Q: What does r2SCAN + spin-orbit coupling give for p-type carriers in Ba2OTe (space group P4/nmm, No. 129)?
A: The thermoelectric power at room temperature and a carrier density of 1e+18 cm⁻³ is 554 μV/K, the thermoelectric power at room temperature and a carrier density of 1e+19 cm⁻³ is 360 μV/K, the thermoelectric power at room temperature and a carrier density of 1e+20 cm⁻³ is 185 μV/K and the thermoelectric power at room temperature and a carrier density of 1e+21 cm⁻³ is 66 μV/K.

Q: What does HSE06 + spin-orbit coupling give for holes in ScGaO3 (space group R-3)?
A: The thermoelectric power at room temperature and a carrier density of 1e+18 cm⁻³ is 783 μV/K, the thermoelectric power at room temperature and a carrier density of 1e+19 cm⁻³ is 584 μV/K, the thermoelectric power at room temperature and a carrier density of 1e+20 cm⁻³ is 387 μV/K and the thermoelectric power at room temperature and a carrier density of 1e+21 cm⁻³ is 196 μV/K.

Task: estimate the HSE06 + spin-orbit coupling result for electrons in HgZnSe2 (space group P-4m2).
Answer: thermoelectric power at room temperature and a carrier density of 1e+18 cm⁻³ -176 μV/K and thermoelectric power at room temperature and a carrier density of 1e+19 cm⁻³ -55 μV/K

Q: What does HSE06 + spin-orbit coupling give for conduction-band electrons in barium niobium tungsten oxide Ba4Nb2WO12 (space group R3m, No. 160)?
A: The thermoelectric power at room temperature and a carrier density of 1e+18 cm⁻³ is -533 μV/K, the thermoelectric power at room temperature and a carrier density of 1e+19 cm⁻³ is -336 μV/K, the thermoelectric power at room temperature and a carrier density of 1e+20 cm⁻³ is -153 μV/K and the thermoelectric power at room temperature and a carrier density of 1e+21 cm⁻³ is -77 μV/K.

Task: estimate the r2SCAN + spin-orbit coupling result for conduction-band electrons in In2SeTe2 (space group I41md, No. 109).
Answer: thermoelectric power at room temperature and a carrier density of 1e+18 cm⁻³ -475 μV/K, thermoelectric power at room temperature and a carrier density of 1e+19 cm⁻³ -296 μV/K, thermoelectric power at room temperature and a carrier density of 1e+20 cm⁻³ -150 μV/K and thermoelectric power at room temperature and a carrier density of 1e+21 cm⁻³ -45 μV/K

Q: What does r2SCAN + spin-orbit coupling give for conduction-band electrons in bismuth copper oxide BiCuO2 (space group P21/m, No. 11) (remark: The undoped crystal's own electrons and holes change the coefficient by 10 μV/K or more up to 10¹⁸ per cm³ at 900 K, and the second set's often at heavier doping and lower temperature too. Those values hang on the gap, and on giving electrons and holes the same relaxation time. r2SCAN usually makes a gap too narrow. HSE06 gives these bands a gap of 1.75 eV)?
A: The thermoelectric power at room temperature and a carrier density of 1e+18 cm⁻³ is -400 μV/K, the thermoelectric power at room temperature and a carrier density of 1e+19 cm⁻³ is -210 μV/K and the thermoelectric power at room temperature and a carrier density of 1e+20 cm⁻³ is -68 μV/K.

Task: estimate the HSE06 + spin-orbit coupling result for conduction-band electrons in magnesium zinc selenide MgZn2Se3 (space group Cc, No. 9).
Answer: thermoelectric power at room temperature and a carrier density of 1e+18 cm⁻³ -260 μV/K, thermoelectric power at room temperature and a carrier density of 1e+19 cm⁻³ -99 μV/K and thermoelectric power at room temperature and a carrier density of 1e+20 cm⁻³ -25 μV/K

Task: estimate the HSE06 + spin-orbit coupling result for conduction-band electrons in double perovskite Ca2GaO6Ta.
Answer: thermoelectric power at room temperature and a carrier density of 1e+18 cm⁻³ -596 μV/K, thermoelectric power at room temperature and a carrier density of 1e+19 cm⁻³ -399 μV/K, thermoelectric power at room temperature and a carrier density of 1e+20 cm⁻³ -216 μV/K and thermoelectric power at room temperature and a carrier density of 1e+21 cm⁻³ -100 μV/K

Q: What does r2SCAN + spin-orbit coupling give for electrons in Ca2LuNbO6 (space group P21/c)?
A: The thermoelectric power at room temperature and a carrier density of 1e+18 cm⁻³ is -542 μV/K, the thermoelectric power at room temperature and a carrier density of 1e+19 cm⁻³ is -348 μV/K, the thermoelectric power at room temperature and a carrier density of 1e+20 cm⁻³ is -194 μV/K and the thermoelectric power at room temperature and a carrier density of 1e+21 cm⁻³ is -110 μV/K.

Task: estimate the HSE06 + spin-orbit coupling result for p-type carriers in magnesium gallium aluminum sulfide MgGaAlS4 (space group I-4, No. 82).
Answer: thermoelectric power at room temperature and a carrier density of 1e+18 cm⁻³ 797 μV/K, thermoelectric power at room temperature and a carrier density of 1e+19 cm⁻³ 599 μV/K, thermoelectric power at room temperature and a carrier density of 1e+20 cm⁻³ 401 μV/K and thermoelectric power at room temperature and a carrier density of 1e+21 cm⁻³ 203 μV/K

Task: estimate the r2SCAN + spin-orbit coupling result for electrons in hexagonal ZrO (space group P-62m) (remark: The undoped crystal's own electrons and holes change the coefficient by 10 μV/K or more up to 10²⁰ per cm³ at 300 K, up to 10²⁰ at 600 K and up to 10²⁰ at 900 K, and the second set's often at heavier doping and lower temperature too. Those values, of which some even have their sign reversed, hang on the overlap, and on giving electrons and holes the same relaxation time. r2SCAN can close a real gap. HSE06 gives these bands no gap).
Answer: thermoelectric power at room temperature and a carrier density of 1e+18 cm⁻³ 9 μV/K, thermoelectric power at room temperature and a carrier density of 1e+19 cm⁻³ 8 μV/K, thermoelectric power at room temperature and a carrier density of 1e+20 cm⁻³ -13 μV/K and thermoelectric power at room temperature and a carrier density of 1e+21 cm⁻³ -47 μV/K

Q: What does r2SCAN + spin-orbit coupling give for p-type carriers in IOPr (space group P4/nmm, No. 129)?
A: The thermoelectric power at room temperature and a carrier density of 1e+18 cm⁻³ is 560 μV/K, the thermoelectric power at room temperature and a carrier density of 1e+19 cm⁻³ is 366 μV/K, the thermoelectric power at room temperature and a carrier density of 1e+20 cm⁻³ is 195 μV/K and the thermoelectric power at room temperature and a carrier density of 1e+21 cm⁻³ is 64 μV/K.